At the PET-MAD-S 1.6 (machine-learned potential) level, the (11-20) surface of PSr<sub>2</sub> (space group #166) (4.5 Å film) shows a surface energy of 0.64 J/m2.
At the vdW-DF2 level, a (11-20) film of SrCu3 (about 10 Å thick) shows a work function of 3.70 eV.
At the DFT (PBEsol) level, a vanadium dopant on a Sc site (next to 4 As and 2 Se) in As<sub>2</sub>Sc<sub>5</sub>Se<sub>2</sub> (space group #64) (1 in 20) shows a substitution energy of 1.34 eV.
According to PBEsol+DMFT, a (100) film of Mo<sub>4</sub>Nb<sub>3</sub>W<sub>4</sub> (about 14 Å thick (on the ordered crystal's own axes)) has a calculated band gap of 0.00 eV.
According to PET-OMAD-S (machine-learned potential), the (101) surface of VPt (space group P4/mmm) (19.8 Å film) has a surface energy of 2.33 J/m2.
At the GAM level, Se substituting for Ge (site 1 of 2) in Ge (space group P43212) (1 in 48) (remark: doubtful: it includes the strain energy of another functional's geometry) shows a substitution energy of 0.81 eV.
According to DFT (PBEsol), a (101) film of Al<sub>5</sub>Co<sub>4</sub>Ru (about 11 Å thick ({510} on the underlying cubic axes)) has a work function of 4.19 eV.
At the AM05 level, Si<sub>C</sub> (site 1 of 2) in C<sub>4</sub>Hf<sub>8</sub>N (space group #166) (1 in 8) shows a density of states within about 0.4 eV of the Fermi level of 0.378 states/eV per atom.
According to HSE06 hybrid DFT, a (010) film of FeGaSc<sub>4</sub> (about 12 Å thick (on the ordered crystal's own axes)) has a work function of 3.32 eV.
According to r2SCAN meta-GGA, Li<sub>W</sub> in O<sub>3</sub>W (space group #113) (1 in 8) has a substitution energy of 9.05 eV.
At the DFT (PBEsol) level, CoGdSi<sub>3</sub> (space group #107) shows a magnetic moment of 1.37 μB/atom.
According to r²SCAN-L, AuLaPd<sub>2</sub> (space group #51) has a density of states within about 0.4 eV of the Fermi level of 0.388 states/eV per atom.
According to DFT (PBEsol), Al<sub>2</sub>FeRh<sub>3</sub> (space group #123) has a magnetic moment of 0.67 μB/atom.
At the r²SCAN+D3(BJ) level, the (11-20) facet of rhombohedral FrRuF6 (space group R-3m, No. 166) (8.1 Å thin film) shows a magnetic moment of 0.38 μB/atom.
According to r²SCAN+SOC, the (001) surface of Nb<sub>2</sub>W (space group #139) (19.4 Å film) has a surface energy of 2.61 J/m2.
According to r2SCAN meta-GGA, a neutral Zn-on-Cd antisite in CdHgZn2Te4 (space group Pmm2) (32-atom cell, from the pure elements) has a formation energy of 0.02 eV.